First-principles data

The reaction [C5H14NSi]* + CoCp(CO)2 → C5H5* + [C5H14NSi]Co(CO)2* (CoCp(CO)2 = dicarbonyl(cyclopentadienyl)cobalt) at a full inhibitor layer of (dimethylamino)trimethylsilane (bound by SiMe3(NMe2) → SiC5H14N* + ½ H2; 2.0 per nm²), less one molecule per cell, on bare Co(0001) surface (A = 1.47 nm² per cell) was studied in optB88-vdW//r2SCAN+rVV10 (remark: not checked against measurements), where its final-state energy with products adsorbed, relative to reactants at infinite separation equals -2.12 eV.
Within r2SCAN+rVV10, the reaction [C6H5O3P]H* + Hf(NMe2)4 → [C6H5O3P]Hf(NMe2)3* + HNMe2 (Hf(NMe2)4 = tetrakis(dimethylamido)hafnium) at a full inhibitor layer of phenylphosphonic acid (bound by PhPO3H2 + OH* → PC6H5O3* + H* + H2O; 3.3 per nm²), less one molecule per cell, on non-crystalline HfO₂ with 6.7 surface OH groups per square nanometer (A = 1.19 nm² per cell) (remark: not checked against measurements; one patch of a glass that a learned potential made; the reference layer relaxed to a lower form) is found to have a final-state energy with products adsorbed, relative to reactants at infinite separation of -2.10 eV and an overall reaction energy, separated reactants to separated products of -1.91 eV.
The reaction Ru(tmm)(CO)3 → Ru(tmm)(CO)2* + CO (Ru(tmm)(CO)3 = tricarbonyl(trimethylenemethane)ruthenium) at a full inhibitor layer of butanethiol (bound by BuSH + OH* → C4H9S* + H2O; 5.7 per nm²), less one molecule per cell, on wurtzite CoO(0001) with 5.7 bridging OH per nm² (a model of cobalt's native oxide) (1.40 nm² cell) was studied in optB88-vdW//r2SCAN+rVV10 (remark: not checked against measurements; other bonds change too; this method nearly closes the oxide's gap), where its final-state energy with products adsorbed, relative to reactants at infinite separation equals 1.41 eV and its overall reaction energy, separated reactants to separated products equals 1.64 eV.
The reaction HfCl4 → HfCl3* + Cl* at a full inhibitor layer of isopropanol (bound by iPrOH → C3H7O* + ½ H2; 3.4 per nm²) on bare Cu(111) surface (A = 1.48 nm² per cell) was studied in optB88-vdW//r2SCAN+rVV10 (remark: not checked against measurements; includes a rearrangement of the surface; the inhibitors move aside, over an unknown barrier), where its final-state energy with products adsorbed, relative to reactants at infinite separation equals -1.98 eV.
Within optB88-vdW//r2SCAN+rVV10, the reaction WCl5 → WCl4* + Cl* at a full inhibitor layer of butanethiol (bound by BuSH → C4H9S* + ½ H2; 6.1 per nm²) on bare W(110) surface (A = 1.48 nm² per cell) (remark: not checked against measurements; the inhibitors move aside, over an unknown barrier) is found to have a final-state energy with products adsorbed, relative to reactants at infinite separation of 1.04 eV.
The reaction Ru(C6H6)(chd) → Ru(C6H6)* + chd (Ru(C6H6)(chd) = (benzene)(1,3-cyclohexadiene)ruthenium) on β-Si₃N₄(0001) with 6.0 OH/nm² and 6.0 NH/nm² (A = 1.50 nm² per cell) was studied in r2SCAN+rVV10 (remark: not checked against measurements; the slab has a lower form), where its final-state energy with products adsorbed, relative to reactants at infinite separation equals 2.79 eV, its overall reaction energy, separated reactants to separated products equals 2.88 eV and its energy cost of desorbing the volatile by-product equals 0.10 eV.
Within r2SCAN+rVV10, the reaction RuO4 → RuO3* + O* at a full inhibitor layer of benzenethiol (bound by PhSH → C6H5S* + ½ H2; 1.9 per nm²), less one molecule per cell, on bare Ru(0001) surface (A = 1.57 nm² per cell) (remark: not checked against measurements) is found to have a final-state energy with products adsorbed, relative to reactants at infinite separation of -5.54 eV.
Within r2SCAN+rVV10, the reaction Ru(tmm)(CO)3 → Ru(tmm)(CO)2* + CO* (Ru(tmm)(CO)3 = tricarbonyl(trimethylenemethane)ruthenium) on bare tetragonal W2N(001), of the β-Mo2N type (1.46 nm² cell) (remark: not checked against measurements; the slab has a lower form) is found to have a final-state energy with products adsorbed, relative to reactants at infinite separation of -5.57 eV.
Within r2SCAN+rVV10, the reaction Ru(tmm)(CO)3 → RuC7H6O3* (in which the surface's O-H bond parts; Ru(tmm)(CO)3 = tricarbonyl(trimethylenemethane)ruthenium) at a full inhibitor layer of aniline (bound by aniline + OH* → C6H6N* + H2O; 3.3 per nm²), less one molecule per cell, on hydroxylated (0001) face of hexagonal La₂O₃ at an areal OH density of 10.0 nm⁻² (A = 1.20 nm² per cell) (remark: not checked against measurements; other bonds change too; the slab has a lower form; the surface has many forms, and lower ones may exist) is found to have a final-state energy with products adsorbed, relative to reactants at infinite separation of -0.67 eV.
The reaction O-H* + LaCp3 → O-La(C5H5)2* + CpH (LaCp3 = tris(cyclopentadienyl)lanthanum) at a full inhibitor layer of (dimethylamino)trimethylsilane (bound by SiMe3(NMe2) + H* → SiC3H9* + C2H7N; 2.8 per nm²) on non-crystalline SiO₂ with 4.1 surface OH groups per square nanometer (A = 1.45 nm² per cell) was studied in r2SCAN+rVV10 (remark: not checked against measurements; one patch of a glass that a learned potential made; the slab has a lower form), where its overall reaction energy, separated reactants to separated products equals 0.67 eV.
Within r2SCAN+rVV10, the reaction RuCp2 → C10H9Ru* + H* (by C-H scission, and then H2O leaves to the gas, taking the surface's OH with it; RuCp2 = bis(cyclopentadienyl)ruthenium) on amorphous MoO3 with 4.1 OH per nm² (a model of molybdenum's native oxide) (1.46 nm² cell) (remark: not checked against measurements; a structure isn't fully relaxed; one patch of a glass that a learned potential made) is found to have an overall reaction energy, separated reactants to separated products of 0.63 eV.
Within HSE06-D3(BJ)//r2SCAN+rVV10, the reaction O-H* + MoO2Cl2 → O-MoO2Cl* + HCl at a full inhibitor layer of (dimethylamino)trimethylsilane (bound by SiMe3(NMe2) + H* → SiC3H9* + C2H7N; 2.3 per nm²) on hydroxylated rutile SnO₂ (110) slab with 4.7 terminal OH/nm² and 4.7 bridging OH/nm² (A = 1.29 nm² per cell) (remark: not checked against measurements; sensitive to the slab's thickness) is found to have an overall reaction energy, separated reactants to separated products of 0.83 eV.
Within r2SCAN+rVV10, the reaction Si3H8 → SiH(SiH3)2* + H* (opening one of the surface's Si-Ge bonds) on (2×1)-reconstructed Si₀.₅Ge₀.₅(100) with each dimer atom capped by one H (A = 1.22 nm² per cell) (remark: not checked against measurements; one random arrangement of the alloy) is found to have a final-state energy with products adsorbed, relative to reactants at infinite separation of -0.44 eV.
The reaction RuCpEt(CO)2 → C9H9O2Ru* + H* (by C-H scission, with the H going to the surface's N; RuCpEt(CO)2 = dicarbonyl(cyclopentadienyl)(ethyl)ruthenium) on bare TiN(100) (1.16 nm² cell) was studied in RPBE//r2SCAN+rVV10 (remark: not checked against measurements), where its final-state energy with products adsorbed, relative to reactants at infinite separation equals 1.47 eV.
The reaction O-H* + Hf(MeCp)2Me(OMe) → O-Hf(MeCp)2(OMe)* + CH4 (Hf(MeCp)2Me(OMe) = methoxo(methyl)bis(methylcyclopentadienyl)hafnium) on Si(100)-(2×1), with one OH and one H on each dimer, and every OH on the same side of the row (1.18 nm² cell) was studied in r2SCAN+rVV10 (remark: not checked against measurements), where its final-state energy with products adsorbed, relative to reactants at infinite separation equals -2.79 eV, its overall reaction energy, separated reactants to separated products equals -2.62 eV and its energy cost of desorbing the volatile by-product equals 0.17 eV.
The reaction Si-H* + MoCl5 → Si-Cl* + MoHCl4 on 4H-SiC(0001), with one H on each top Si atom (0.98 nm² cell) was studied in rev-vdW-DF2//r2SCAN+rVV10 (remark: not checked against measurements; on the hexagonally stacked one of this polytype's two terraces), where its final-state energy with products adsorbed, relative to reactants at infinite separation equals -0.58 eV, its overall reaction energy, separated reactants to separated products equals -0.23 eV and its energy cost of desorbing the volatile by-product equals 0.34 eV.
Within rev-vdW-DF2//r2SCAN+rVV10, the reaction O-H* + MoCl5 → O-MoCl4* + HCl at a full inhibitor layer of phenylphosphonic acid (bound by PhPO3H2 + OH* → PC6H6O3* + H2O; 3.6 per nm²) on non-crystalline Al₂O₃ with 7.2 surface OH groups per square nanometer (A = 1.11 nm² per cell) (remark: not checked against measurements; one patch of a glass that a learned potential made; other bonds change too; the slab has a lower form) is found to have a final-state energy with products adsorbed, relative to reactants at infinite separation of 2.11 eV and an overall reaction energy, separated reactants to separated products of 2.14 eV.
The reaction Ru(PhEt)(Et-chd·H)* + H2 → Ru(Et-chd·H)(H2)* + PhEt (with further changes of bonds, with the co-reactant's H-H bond parted) on hydroxylated monoclinic ZrO2(-111), with 4.5 bridging OH per nm², carrying the product of O-H* + Ru(PhEt)(Et-chd) → O-Ru(PhEt)(Et-chd·H)* (A = 1.33 nm² per cell) was studied in HSE06-D3(BJ)//r2SCAN+rVV10 (remark: not checked against measurements; other bonds change too), where its final-state energy with products adsorbed, relative to reactants at infinite separation equals -0.49 eV, its overall reaction energy, separated reactants to separated products equals 0.40 eV and its energy cost of desorbing the volatile by-product equals 0.89 eV.